First-principles data

With HSE, we obtain for Co7Al2 (space group P-3m1) a density of states N(E) averaged over approximately E$_{F}$ ± 0.2 eV of 0.295 states/eV per atom, a spin polarisation in the vicinity of the Fermi level of -22.87 % and a largest local magnetic moment (spin contribution) of 2.318 Bohr magnetons. Experiment gives Pt (Fm-3m) a plasma energy of 6.6 eV (300 K, infrared Drude fit) and a plasma energy of 5.1 eV. Experiment gives Pt (fcc, Fm-3m) a plasma energy of 5.15 eV (optical). With r²SCAN, we obtain for platinum (space group R$\bar{3}$m) a density of states N(E) averaged over approximately E$_{F}$ ± 0.2 eV of 1.712 states/eV per atom, a mean Fermi velocity ⟨v$_{F}$⟩ of 3.749 10⁵ m/s, a directionally averaged bare plasma frequency of 7.610 eV, a basal-plane Drude plasma energy ħω_p of 8.136 eV, a c-axis Drude plasma frequency of 6.431 eV and a direction-averaged ρλ of 4.439 10⁻¹⁶ Ω m².